{"compound": "bare TiN(100)", "system": "MoF6 adsorbed on a full inhibitor layer of aniline (bound by aniline → C6H6N* + ½ H2; 4.5 per nm²), less one molecule per cell,, 1.78 nm² cell, gas at 10 Pa", "method": "transition-state theory on r2SCAN+rVV10", "remark": "not checked against measurements; it binds more strongly between the inhibitors; the adsorbed precursor is ionized, so this holds only at about one per cell; with estimated vibrations", "log10 θ_eq of the intact molecule at 400 °C, neglecting reactions": -0.9}
{"compound": "a-Si₃N₄ surface bearing 4.3 NH₂ groups and 4.3 NH groups per nm²", "system": "MoO2Cl2 adsorbed on a full inhibitor layer of benzoic acid (bound by PhCOOH + NH2* → C7H5O2* + NH3; 4.3 per nm²), less one molecule per cell,, 1.16 nm² supercell, gas pressure 10 Pa", "method": "transition-state theory on r2SCAN+rVV10", "remark": "not checked against measurements; one patch of a glass that a learned potential made; the slab has a lower form; with estimated vibrations", "log10 θ_eq of the intact molecule at 400 °C, neglecting reactions": -8.7}
{"compound": "amorphous Al₂O₃ surface with an OH density of 7.2 nm⁻²", "system": "MoCl5 adsorbed on a full inhibitor layer of trichloro(propyl)silane (bound by Si(nPr)Cl3 + H* → SiC3H7Cl2* + HCl; 2.7 per nm²), 1.11 nm² supercell, gas pressure 10 Pa", "method": "transition-state theory on optB88-vdW//r2SCAN+rVV10", "remark": "not checked against measurements; one patch of a glass that a learned potential made; the slab has a lower form; with estimated vibrations", "log10 θ_eq of the intact molecule at 400 °C, neglecting reactions": -5.5}
{"compound": "amorphous SiO₂ surface with an OH density of 4.1 nm⁻²", "system": "TiCl4 adsorbed on a full inhibitor layer of bis(dimethylamino)dimethylsilane (bound by SiMe2(NMe2)2 + H* → SiC4H12N* + C2H7N; 2.1 per nm²), less one molecule per cell,, 1.45 nm² supercell, gas pressure 10 Pa", "method": "transition-state theory on HSE06-D3(BJ)//r2SCAN+rVV10", "remark": "not checked against measurements; one patch of a glass that a learned potential made; the reference layer relaxed to a lower form; the slab has a lower form; with estimated vibrations", "log10 θ_eq of the intact molecule at 250 °C, neglecting reactions": -7.0}
{"compound": "pristine W(110)", "system": "tetrakis(dimethylamido)hafnium adsorbed on a full inhibitor layer of butyl(dimethylamino)dimethylsilane (bound by SiMe2(nBu)(NMe2) → SiC8H20N* + ½ H2; 2.0 per nm²), 1.48 nm² supercell, gas pressure 10 Pa", "method": "transition-state theory on optB88-vdW//r2SCAN+rVV10", "remark": "not checked against measurements; with estimated vibrations", "log10 θ_eq of the intact molecule at 250 °C, neglecting reactions": -4.5}
{"compound": "pristine Mo(110)", "system": "bis(ethylbenzene)molybdenum adsorbed on a full inhibitor layer of pyridine (bound by pyridine → C5H4N* + ½ H2; 4.6 per nm²), 1.54 nm² supercell, gas pressure 10 Pa", "method": "transition-state theory on optB88-vdW//r2SCAN+rVV10", "remark": "not checked against measurements; a structure isn't fully relaxed; with estimated vibrations", "log10 θ_eq of the intact molecule at 250 °C, neglecting reactions": -6.0}
{"compound": "pristine Cu(111)", "system": "HfI4 adsorbed on a full inhibitor layer of acetylacetone (enol) (bound by Hacac → C5H7O2* + ½ H2; 2.7 per nm²), 1.48 nm² supercell, gas pressure 10 Pa", "method": "transition-state theory on rev-vdW-DF2//r2SCAN+rVV10", "remark": "not checked against measurements; it binds more strongly between the inhibitors; with estimated vibrations", "log10 θ_eq of the intact molecule at 250 °C, neglecting reactions": -10.8}
{"compound": "amorphous Ta₂O₅ surface with an OH density of 4.7 nm⁻²", "system": "bis(acetylacetonato)dioxomolybdenum adsorbed, 1.27 nm² supercell, gas pressure 10 Pa", "method": "transition-state theory on ωB97M-V//r2SCAN+rVV10", "remark": "not checked against measurements; one patch of a glass that a learned potential made; the slab has a lower form", "log10 θ_eq of the intact molecule at 250 °C, neglecting reactions": -0.3}